(101)-oriented alpha-cristobalite SiO2 with a silanol number of 4.9 OH/nm2 (all single silanols), reaction Ge-O-H* + ZnEt2 → Ge-O-ZnEt* + C2H6 (next cycle's ligand exchange; following O-H* + GeCl4 → O-GeCl3* + HCl and then O-GeCl3* + H2O → O-GeCl2(OH)* + HCl and then O-GeCl2(OH)* + H2O → O-GeCl(OH)2* + HCl and then O-GeCl(OH)2* + H2O → O-Ge(OH)3* + HCl; the grafted Ge is bonded to one O of the surface), in-plane supercell area of 1.63 nm² by transition-state theory on RPBE//r²SCAN+rVV10 (remark: r2SCAN+rVV10 missed its lab check on barriers) → log10 of the rate of crossing the barrier in s⁻¹ (from the gas at 1 Torr, per free site, 100 °C) -14.7, log10 of the rate of crossing the barrier in s⁻¹ (from the gas at 1 Torr, per free site, 200 °C) -11.5, log10 of the rate of crossing the barrier in s⁻¹ (from the gas at 1 Torr, per free site, 300 °C) -9.4, log10 of the rate of crossing the barrier in s⁻¹ (from the gas at 1 Torr, per free site, 400 °C) -7.9